Within PET-OMAD-S (machine-learned potential), Zr$_{3}$CN$_{2}$ [P$\bar{3}$m1] is found to have a c$_{44}$ of 172.1 GPa.
Cd3SSeTe [P3m1] was studied in GGA-PBE (remark: doubtful), where its c$_{44}$ equals 11.22 GPa and its Poisson's ratio (Voigt–Reuss–Hill average) equals 0.380.
Within r2SCAN+D3(BJ), AsI3 [R-3] is found to have a c$_{44}$ of 6.93 GPa and a Poisson's ratio (Voigt–Reuss–Hill average) of 0.084.
InGaNAs [P3m1] was studied in PET-MAD-S 1.6 (machine-learned potential), where its c$_{44}$ equals 34.15 GPa, its Poisson's ratio (Voigt–Reuss–Hill average) equals 0.286, its empirically estimated Vickers hardness equals 6.798 GPa, its longitudinal wave velocity of the polycrystalline aggregate equals 5.009 km/s, its polycrystalline transverse sound velocity equals 2.741 km/s and its θ$_{D}$^el equals 341.3 K.
Within PET-MAD-S 1.6 (machine-learned potential), CdZn$_{4}$S$_{4}$Se [R3m] is found to have a c$_{44}$ of 23.17 GPa, a Poisson's ratio (Voigt–Reuss–Hill average) of 0.320, a longitudinal wave velocity of the polycrystalline aggregate of 4.800 km/s, a polycrystalline transverse sound velocity of 2.469 km/s and a θ$_{D}$^el of 296.9 K.
RbKSr6 [P-6m2] was studied in PET-OMat-S (machine-learned potential), where its c$_{44}$ equals 3.91 GPa, its highest zone-center phonon frequency of the computed cell equals 96.37 cm⁻¹, its Poisson's ratio (Voigt–Reuss–Hill average) equals 0.272, its longitudinal wave velocity of the polycrystalline aggregate equals 2.462 km/s, its polycrystalline transverse sound velocity equals 1.379 km/s and its θ$_{D}$^el equals 117.0 K.
Si$_{5}$Ge$_{3}$Sn$_{2}$ [R3m] was studied in GFN1-xTB (tight binding), where its c$_{44}$ equals 26.62 GPa, its Poisson's ratio (Voigt–Reuss–Hill average) equals 0.334 and its empirically estimated Vickers hardness equals 3.892 GPa.
Within revPBE+D3(BJ), MgCdIn4O8 [F-43m] is found to have a c$_{44}$ of 57.82 GPa.
Within PET-OMat-S (machine-learned potential), TiWAlC [P$\bar{3}$m1] is found to have a c$_{44}$ of 118.2 GPa and a Poisson's ratio (Voigt–Reuss–Hill average) of 0.221.
MgZnO2 [R3m] was studied in GGA-PBEsol, where its c$_{44}$ equals 35.96 GPa, its Poisson's ratio (Voigt–Reuss–Hill average) equals 0.354, its longitudinal wave velocity of the polycrystalline aggregate equals 6.631 km/s, its polycrystalline transverse sound velocity equals 3.152 km/s and its θ$_{D}$^el equals 463.3 K.
NaLiTaNbO$_{6}$ [R3] was studied in SevenNet-0 (machine-learned potential), where its c$_{44}$ equals 42.17 GPa, its highest zone-center phonon frequency of the computed cell equals 886.8 cm⁻¹, its Poisson's ratio (Voigt–Reuss–Hill average) equals 0.281, its longitudinal wave velocity of the polycrystalline aggregate equals 5.400 km/s, its polycrystalline transverse sound velocity equals 2.982 km/s and its θ$_{D}$^el equals 434.4 K.
BaNi$_{2}$PAs [I4mm] was studied in PET-OMat-S (machine-learned potential), where its c$_{44}$ equals 33.75 GPa.
Within PET-OMat-S (machine-learned potential), CoPdNi [I4mm] is found to have a c$_{44}$ of 109.5 GPa.
Within PET-OMat-S (machine-learned potential), In$_{4}$Al$_{4}$AsN$_{7}$ [P3m1] is found to have a c$_{44}$ of 44.96 GPa, a highest zone-center phonon frequency of the computed cell of 766.7 cm⁻¹, an excess enthalpy over a mechanical mixture of P3m1 InAlN$_{2}$ and P3m1 InAlAs$_{2}$ of 106.6 meV/atom, a Poisson's ratio (Voigt–Reuss–Hill average) of 0.307, an empirically estimated Vickers hardness of 8.321 GPa and a longitudinal wave velocity of the polycrystalline aggregate of 6.135 km/s.
ZnSiN2 [P3m1] was studied in MACE-MPA-0 (machine-learned potential), where its c$_{44}$ equals 63.25 GPa.
Within PET-OMat-S (machine-learned potential), Bi2TeSe [R-3m] is found to have a c$_{44}$ of 35.19 GPa, a Poisson's ratio (Voigt–Reuss–Hill average) of 0.356, a longitudinal wave velocity of the polycrystalline aggregate of 2.814 km/s, a polycrystalline transverse sound velocity of 1.332 km/s and a θ$_{D}$^el of 142.8 K.
CdHgSeTe [P3m1] was studied in Stillinger-Weber (force field), where its c$_{44}$ equals 17.77 GPa, its Poisson's ratio (Voigt–Reuss–Hill average) equals 0.317, its longitudinal wave velocity of the polycrystalline aggregate equals 3.226 km/s, its polycrystalline transverse sound velocity equals 1.671 km/s and its θ$_{D}$^el equals 177.5 K.
Within PET-OMAD-S (machine-learned potential), Cd$_{2}$HgSeTe$_{2}$ [P3m1] is found to have a c$_{44}$ of 11.75 GPa, a Poisson's ratio (Voigt–Reuss–Hill average) of 0.355, a longitudinal wave velocity of the polycrystalline aggregate of 3.082 km/s, a polycrystalline transverse sound velocity of 1.462 km/s and a θ$_{D}$^el of 153.8 K.
HgZnTeSe [P3m1] was studied in PET-OMAD-S+D3(BJ) (machine-learned potential), where its c$_{44}$ equals 13.13 GPa, its Poisson's ratio (Voigt–Reuss–Hill average) equals 0.396, its longitudinal wave velocity of the polycrystalline aggregate equals 3.043 km/s, its polycrystalline transverse sound velocity equals 1.265 km/s and its θ$_{D}$^el equals 141.6 K.
Ge$_{7}$Si$_{5}$ [P3m1] was studied in MACE-MPA-0 (machine-learned potential), where its c$_{44}$ equals 42.75 GPa, its Poisson's ratio (Voigt–Reuss–Hill average) equals 0.245 and its empirically estimated Vickers hardness equals 7.279 GPa.
Sn$_{3}$Si$_{2}$Ge [I$\bar{4}$m2] was studied in GFN1-xTB (tight binding), where its c$_{44}$ equals 26.39 GPa, its highest zone-center phonon frequency of the computed cell equals 347.5 cm⁻¹, its excess enthalpy over a mechanical mixture of I$\bar{4}$m2 SnGe and I$\bar{4}$m2 SnSi equals -23.04 meV/atom, its Poisson's ratio (Voigt–Reuss–Hill average) equals 0.352, its empirically estimated Vickers hardness equals 3.250 GPa and its longitudinal wave velocity of the polycrystalline aggregate equals 4.413 km/s.
Within PET-OMAD-S (machine-learned potential), Pt$_{4}$AlTlP$_{3}$I$_{3}$ [P3m1] is found to have a c$_{44}$ of 24.63 GPa and a highest zone-center phonon frequency of the computed cell of 354.9 cm⁻¹.
Ti$_{2}$CuAl [P4/mmm] was studied in PET-MAD-S 1.6 (machine-learned potential), where its c$_{44}$ equals 94.32 GPa and its Poisson's ratio (Voigt–Reuss–Hill average) equals 0.275.
Y$_{2}$Ni$_{2}$BiSb [R3m] was studied in PET-OMat-S (machine-learned potential), where its c$_{44}$ equals 60.32 GPa.
Ca2Ni6P5 [I4/mmm] was studied in PET-OMat-S (machine-learned potential), where its c$_{44}$ equals 79.14 GPa and its Poisson's ratio (Voigt–Reuss–Hill average) equals 0.269.
Within SevenNet-0 (machine-learned potential), Na2TaNbO6 [R3] is found to have a c$_{44}$ of 40.34 GPa, a highest zone-center phonon frequency of the computed cell of 899.3 cm⁻¹, a Poisson's ratio (Voigt–Reuss–Hill average) of 0.300, a longitudinal wave velocity of the polycrystalline aggregate of 5.675 km/s, a polycrystalline transverse sound velocity of 3.035 km/s and a θ$_{D}$^el of 436.1 K.
Within SevenNet-l3i5 (machine-learned potential), Ag$_{2}$TaNbO$_{6}$ [R3] is found to have a c$_{44}$ of 17.13 GPa, a highest zone-center phonon frequency of the computed cell of 871.1 cm⁻¹, a Poisson's ratio (Voigt–Reuss–Hill average) of 0.419, a longitudinal wave velocity of the polycrystalline aggregate of 4.530 km/s, a polycrystalline transverse sound velocity of 1.689 km/s and a θ$_{D}$^el of 244.7 K.
Within GGA-PBE, Ge$_{3}$Sn$_{3}$N$_{8}$ [P$\bar{6}$] is found to have a c$_{44}$ of 45.38 GPa and a highest zone-center phonon frequency of the computed cell of 818.3 cm⁻¹.
Within PET-MAD-S 1.6 (machine-learned potential), diindium pentatelluride [I4/m] is found to have a c$_{44}$ of 9.73 GPa, a highest zone-center phonon frequency of the computed cell of 187.4 cm⁻¹, a Poisson's ratio (Voigt–Reuss–Hill average) of 0.198, a longitudinal wave velocity of the polycrystalline aggregate of 2.399 km/s, a polycrystalline transverse sound velocity of 1.472 km/s and a θ$_{D}$^el of 146.3 K.
PtCuAl$_{4}$ [R$\bar{3}$m] was studied in PET-MAD-S 1.6 (machine-learned potential), where its c$_{44}$ equals 47.04 GPa.
Zn$_{5}$Se$_{2}$Te$_{3}$ [R3m] was studied in Stillinger-Weber (force field), where its c$_{44}$ equals 22.99 GPa, its Poisson's ratio (Voigt–Reuss–Hill average) equals 0.323, its longitudinal wave velocity of the polycrystalline aggregate equals 4.406 km/s, its polycrystalline transverse sound velocity equals 2.255 km/s and its θ$_{D}$^el equals 253.6 K.
LaEuP$_{2}$O$_{8}$ [I$\bar{4}$m2] was studied in PET-OMat-S (machine-learned potential), where its c$_{44}$ equals 44.27 GPa, its highest zone-center phonon frequency of the computed cell equals 977.6 cm⁻¹, its Poisson's ratio (Voigt–Reuss–Hill average) equals 0.326, its longitudinal wave velocity of the polycrystalline aggregate equals 5.712 km/s, its polycrystalline transverse sound velocity equals 2.901 km/s and its θ$_{D}$^el equals 404.4 K.